Simulation summary

| formula | case | method | remark | result |
|---|---|---|---|---|
| B4 zinc oxide | H_i–v_O pair, μ_tot(q = +2) = 1 μB, μ_tot(q = +1) = 0 μB, q = +1 in a metastable atomic configuration | hybrid DFT (HSE06) | one charge is never the lowest (negative U); the pair isn't bound at some charges | (+2/+1) CTL above the VBM 0.85 eV; (+2/+1) CTL below the CBM 1.70 eV |
| a-InGaZnO (In:Ga:Zn = 5:1:6) | Zn atom (bonded to 5 O; to 4 O without the defect; 2.95 Å from the defect) at an O vacancy holding one H (charge +1; as H on metal; the missing O was bonded to 2 In and 2 Zn; nearest metals Zn at 2.0 Å, In at 2.3 Å, Zn at 2.4 Å, In at 2.5 Å and Zn at 2.9 Å) | LAK on r2SCAN geometries | such values missed their lab check; a learned potential made the glass | ⁶⁷Zn C_Q 15.6 MHz |
| interstitial hydrogen in amorphous indium gallium zinc oxide (In:Ga:Zn = 2:1:2) | -1 charge, hydroxyl H on an O linked to Zn at 1.92 Å and In at 2.46, 2.59 Å, next O at 1.73 Å from H | DFT (r2SCAN) | a learned potential made the glass; this method's wavenumbers just missed their lab check | harmonic wavenumber of the O–H stretching mode 3192 cm-1; d_O-H 0.992 angstrom; Q_B(H) 0.62 e |
| reaction GaClI(g) + e⁻ → GaCl⁺(g) + I(g) + 2e⁻ | - | PBE0-D3(BJ)//ωB97X-D3(BJ) | not checked against measurements | 0 K thermochemical limit for the reaction 10.85 eV |
| a-InGaZnO (In:Ga:Zn = 2:1:3) | O atom (bonded to 2 In and 2 Zn; 3.65 Å from the defect) at an O vacancy (charge +2; the missing O was bonded to 1 In, 1 Ga and 2 Zn; nearest metals Zn at 2.1 Å, Zn at 2.1 Å, In at 2.4 Å, Ga at 2.6 Å and In at 3.0 Å) | DFT (r2SCAN) | not checked against measurements; a learned potential made the glass; without the cell's charged background, about 0.2 eV higher per unit of positive charge; with the core hole its sign may differ | initial-state O 1s core-level shift (CLS) from the mean O binding energy in the defect-free film -0.25 eV; O 1s BE shift (initial state only, same atom, defective minus pristine) -0.19 eV |
| Na–Hf pair (neutral atoms, isolated) | collision: head-on, energy: CM frame, electronic state: lowest found | scalar-relativistic Hartree-Fock | not checked against measurements | closest-approach distance at 300 eV 0.736 angstrom; closest-approach distance at 1000 eV 0.522 angstrom; closest-approach distance at 3000 eV 0.3586 angstrom |
| gaseous IrOI⁻ | doublet, anion of: iodooxoiridium | r2SCAN-D4//ωB97X-D3(BJ) | a ground state's spin is unsure | E_el(quartet) − E_el(doublet) 0.03 eV |
| gaseous Co(NH2NH)(tmeda)Cl | tmeda: tetramethylethylenediamine | PBE0-D3(BJ)//ωB97X-D3(BJ) | - | energy of the doublet relative to the quartet 43.0 kJ/mol |